Simulation summary

crystal  system  functional  remark  result
Σ3 [1-10] asymmetric tilt grain boundary with (331)/(5 5 11) boundary planes in fcc Al  -  PBEsol  not checked against measurements  work of separation 2.05 J m-2
Pca2_1 ZrO<sub>2</sub> (100) slab in vacuum (3 cation layers)  polar axis c, bare  PBEsol on r2SCAN+rVV10 geometries  not checked against measurements  bulk energy of the parent phase with respect to monoclinic P21/c bulk 52.3 meV per cation
β-trisilicon tetranitride  Si<sub>N</sub>-O<sub>i</sub> pair, charge 0, spin 1/2, on the N site with 3 Si at a mean 1.74 Å, about C1 symmetry, nucleus: Si with 3 N at 1.75 to 1.78 Å and 1 Si at 2.27 Å, 2.27 Å from the atom with the most spin  DD-PBE0 on HSE06 geometries  this charge is never the stable one  Voronoi spin population of the atom 0.006 electrons
amorphous In-Ga-Zn-O (In:Ga:Zn = 2:1:1)  O atom (bonded to 1 In and 2 Ga; 3.15 Å from the defect) at an O vacancy holding one H (charge -1; as H on metal; the missing O was bonded to 3 In and 1 Zn; nearest metals Ga at 1.6 Å, In at 1.7 Å, In at 2.4 Å, Zn at 3.0 Å and In at 3.6 Å)  HSE06 on r2SCAN geometries  such values missed their lab check; a learned potential made the glass; metals trap two of the electrons, and in HSE06 such forms are almost never as stable as charge +1; the sign means little, as η is near 1  ¹⁷O quadrupolar coupling constant C_Q -5.01 MHz
oxygen vacancy near the a-HfO<sub>2</sub>/a-InGa<sub>3</sub>Zn<sub>2</sub>O<sub>8</sub> interface  0.7 Å into the amorphous InGa3Zn2O8 from interface 2, at a site bonded to 1 Ga + 1 Hf + 1 Zn  TASK  one site in one model; a metastable level in HSE06; the glass itself may hold the carrier; the same calculation in HSE06 missed its lab check  E<sub>t</sub> − E<sub>v</sub> (+1/0), a-InGa<sub>3</sub>Zn<sub>2</sub>O<sub>8</sub> 2.08 eV
fluorinated α-Al<sub>2</sub>O<sub>3</sub>(0001) (15.3 bridging F nm⁻²) after exchange of 1.5 O nm⁻² for 2 F apiece  1.37 nm² cell  rev-vdW-DF2//r2SCAN+rVV10  a rebuilt layer, which a real surface needn't reach  vacuum-level shift ΔE<sub>vac</sub> from the unmodified surface, with the slab-interior potential as reference 0.93 eV
aqueous reaction Si(OH)<sub>3</sub>-CH<sub>3</sub> + H2O (Si–C cleavage, low-k organosilicate cluster model)  3 further explicit waters, in pure water, associative path  ωB97M-V/SMD//B3LYP-D4  this method missed its lab check; the change with temperature is unreliable  Gibbs energy of activation at 80 °C taken as the largest increase from the reactants or any preceding minimum 218.5 kJ mol⁻¹; log10(k<sub>Eyring</sub>/s⁻¹) per bond at 80 °C in pure water -19.5; Gibbs energy of activation at 160 °C taken as the largest increase from the reactants or any preceding minimum 234.1 kJ mol⁻¹; log10(k<sub>Eyring</sub>/s⁻¹) per bond at 160 °C in pure water -15.3
GeH<sub>4</sub> on clean Ru(0001)  coverage 0.99 per nm², reacted: split into GeH (on Ru) and 3 × H (on Ru), 3 Ge-H bonds opened  RPBE  the same calculation in r2SCAN+rVV10 missed its lab check  adsorption energy of the reacted state relative to the gas-phase molecule (negative if exothermic) -2.96 eV
surface reaction CH<sub>2</sub>CH_ads → CH<sub>2</sub>C_ads + H_ads on single-crystal Co(0001)  -  RPBE//rev-vdW-DF2  -  E<sub>TS</sub> − E<sub>IS</sub>, with the adsorbed reactant as initial state 0.28 eV
the gas-phase dissociative ionization e⁻ + InF2Br → InFBr + F⁺ + 2 e⁻  -  ωB97M-V//ωB97X-D3(BJ)  not checked against measurements  thermochemical onset at 0 K 21.85 eV
gas-phase reaction Al(CH3CH(CH2)CH3)2F → AlH(CH3CH(CH2)CH3)F + CH3C(CH2)CH3  -  rev-vdW-DF2//PBE0-D3(BJ)  the same calculation in ωB97M-V missed its lab check  enthalpy of reaction at 298 K 95.3 kJ mol⁻¹
gas-phase reaction MoH2Cp2 + Si(OH)(OSiH3)3 → MoHCp2(OH) + SiH(OSiH3)3  second reactant: a molecular model of a lone silanol; surface modeled: silica  transition-state theory with Eckart tunneling on PW6B95-D3(BJ)//ωB97X-D3(BJ)  not checked against measurements  log10 of the high-pressure-limit rate constant (cm³ molecule⁻¹ s⁻¹) at 100 °C -41.5; log10 of the high-pressure-limit rate constant (cm³ molecule⁻¹ s⁻¹) at 200 °C -36.4; log10 of the high-pressure-limit rate constant (cm³ molecule⁻¹ s⁻¹) at 300 °C -33.1; log10 of the high-pressure-limit rate constant (cm³ molecule⁻¹ s⁻¹) at 400 °C -30.7